Simulation summary

At the HSE06 level, the (11-20) surface of CaYSeS (R3m) (7.9 Å film) shows a work function of 2.38 eV.
According to PBEsol+DMFT, AgPd₂W (P4/mmm, tetragonal) has a largest lasting moment of a d shell in the paramagnet of 0.000 μB and a largest instantaneous moment of a d shell of 0.755 μB.
According to BEEF-vdW, the neutral point defect V_N (next to 5 Sc and 1 Y) in InSc₄Y₂N₇ (C2/m, monoclinic) (pure-element reservoirs, 42-atom supercell) (remark: doubtful: it includes the strain energy of another functional's geometry) has a formation energy of 3.45 eV.
At the HSE06 level, the point defect Ru_Ir in Al₆IrSi₂ (P31m, trigonal) (1-in-6 replacement) shows a substitution energy of 0.70 eV.
According to HISS, AlPtSr₂ (R3m, rhombohedral) has a density of states within about 0.4 eV of the Fermi level of 0.654 states/eV per atom.
At the HSE06 level, the (0001) surface of Mg3YZn3 (P63/m) (4.5 Å film) (remark: doubtful: it includes the strain energy of another functional's geometry) shows a surface energy of 0.87 J/m².
According to PBEsol, N substituting for O (site 1 of 3) in MgO (Ibam) (1 in 24) has a net spin moment of the cell of 1 μB and a largest spin moment on one atom of 0.599 μB.
At the r²SCAN level, Co₈Nb₂TaTi (P4̄m2, tetragonal) shows a density of states within about 0.4 eV of the Fermi level of 1.094 states/eV per atom, a spin polarisation near the Fermi level of 1.14 % and a largest spin moment on one atom of 1.573 μB.
According to SevenNet-0 (machine-learned potential), ilmenite-type ZnGeO₃ has a volume of 10.4 Å³ per atom.
According to r2SCAN+rVV10, a neutral Hf vacancy in Mg3Hf2TaN6 (C2/m) (36-atom cell, from the pure elements) (remark: doubtful: it includes the strain energy of another functional's geometry) has a formation energy of 5.70 eV.
According to HSE06, CaSnTeO6 (P312) has a lattice constant a of 5.271 Å, a lattice constant c of 5.039 Å, a density of 5.237 g/cm³, a mean distance to the nearest neighbour of 1.995 Å and a shortest distance between two atoms of 1.925 Å.
According to r²SCAN, RhMoTaTi (F4̄3m, cubic) has a density of states within about 0.4 eV of the Fermi level of 0.503 states/eV per atom.
According to SevenNet-l3i5 (machine-learned potential), a neutral Ir vacancy (site 1 of 2) in TaWIr6 (P-6m2) (24-atom cell, from the pure elements) has a formation energy of 2.06 eV.
According to PBEsol, PdCo₂ (P6̄2m, hexagonal) has a volume of 12.0 Å³ per atom.
According to r2SCAN+SOC, the neutral point defect Nᵢ in In₅Rh (Pmma, orthorhombic) (24-atom simulation cell) has a density of states within about 0.4 eV of the Fermi level of 0.348 states/eV per atom.
According to r²SCAN, a neutral Sn interstitial in CaB12Sn (Fm-3m) (56-atom cell) has a largest shift of a host atom of 1.270 Å.
According to PBEsol, the neutral point defect V_Pt (site 5 of 5) in Cu₄Pt₅ (P1, triclinic) (36-atom simulation cell) has a density of states within about 0.4 eV of the Fermi level of 0.845 states/eV per atom.
At the HSE12s level, the (100) surface of InPS2Se2 (C2) (11.8 Å film) shows a theoretical band gap of 2.46 eV.
At the PBEsol+DMFT level, a neutral Sn vacancy in Pd3Sn2S2 (I213) (28-atom cell) shows a largest lasting moment of a d shell in the paramagnet of 0.026 μB and a largest instantaneous moment of a d shell of 0.780 μB.
According to r²SCAN, VScO₃ (101̄1) (R3̄, rhombohedral) (slab thickness = 8.5 Å) has a largest spin moment on one atom of 1.634 μB.
At the HSE06 level, NiRu₄Zr₅ (110) (P4/mmm, tetragonal) (slab thickness = 9.1 Å) (remark: doubtful: it includes the strain energy of another functional's geometry) shows a surface energy of 2.14 J/m².
At the PBEsol level, the point defect Cr_Mg in Mg₂Si (Fm3̄m, cubic) (1-in-32 replacement) shows a theoretical gap between filled and empty levels of 0.000 eV.
According to PBEsol, the neutral point defect V_P (next to 2 Nb, 3 Ta and 1 W) in WNbTa₄P₆ (Imm2, orthorhombic) (pure-element reservoirs, 36-atom supercell) has a formation energy of 4.48 eV.
At the r²SCAN level, Ir3Rh15Al17Ga (Cm) shows a lattice constant a of 12.65 Å, a lattice constant b of 12.64 Å and a lattice constant c of 7.304 Å.